formula & space group & system & functional & remark & vertical emission energy for radiative electron capture at charge state +1 [eV] & vertical photoionisation energy for hole release from charge state +1 [eV] \\
\hline
polar orthorhombic HfO2 & Pca21 & Hf-site La, net spin moment: 2 μB for charge +1, 1 μB for charge 0, metastable defect configuration for charge 0 & DD-r2SCAN & the same atoms are lower as another defect; such values missed their lab check & 4.27 & 2.60 \\